Computed values

DFT (r2SCAN) predicts that Ti$_{2}$CuGa (P4/mmm) (remark: the magnetic order is undecided) has a largest atom-resolved magnetic moment of 0.71 Bohr magnetons, a J$_{s}$ of 0.35 T, a modulus of the electron spin polarization P(E$_{F}$) of 13 % and a lowest energy among non-FM spin configurations, referenced to FM of 2 meV per magnetic atom.
the RPA on formation and cohesion (on r²SCAN's orbitals) gives BaGe2O5 (Cmce) an E$_{coh}$ (RPA) of 5.03 eV per atom and an E$_{f}$ (RPA) of -2.31 eV per atom.